Simulation summary

beta-SbO2 by HSE06@PBE => computed VBM–CBM gap 3.3 eV [experiment: SbO2 (phase not stated): optical gap 2.95 eV (UV spectroscopy)]
2H-GaCuO2, -1.5% equibiaxial strain in (0001) by HSE06+D3(BJ) => computed VBM–CBM gap 2.3 eV [experiment: unstrained GaCuO2 (delafossite): optical gap 3.6 eV (direct absorption edge)]
Mg2SnGeO4 (Cm), -3% uniaxial strain along [100] by rev-vdW-DF2 => effective mass of electrons 1.84 mₑ
Al2PAs (R3m), +0.5% biaxial strain in the (0001) plane by DFT (PBEsol) => ε(0) 11
orthorhombic WSnO5 (Pmc21), uniaxial [001] strain of +2%, laterally clamped by MACE-MPA-0 (machine-learned potential) => elastic strain energy 0.790 meV atom⁻¹, uniaxial stress (tension positive) 0.754 GPa
tetragonal In2FeRu (P4/mmm), pressurized to 6 GPa by DFT (PBE) (remark: doubtful) => net magnetization 0.5 μB/atom
orthorhombic TaSbO5 (Pmmm) by DFT (PBEsol) => lowest q = 0 optical phonon frequency ν_opt (minus sign if imaginary) -110.9 1/cm, average ε_∞ 5.005
rhombohedral Pt6Nb7 (R-3m) by RPBE => V/N 17 Å3/atom
tetragonal Pt3CoHf2Si4 (P-4m2) by MACE-MPA-0 (machine-learned potential) => V/N 15 Å3/atom
cubic TlAgTiMg (F-43m) by DFT (PBE) => ΔH_f 0.1 eV per atom
monoclinic Ga2CdO4 (Cc) by DFT (PBEsol) => average Cd-site bond length (5 nearest neighbors) 2.386 angstrom
monoclinic CdLi2SiO4 (C2/m), -1.2% equibiaxial strain in (001) by HSE06@PBE => computed VBM–CBM gap 3.9 eV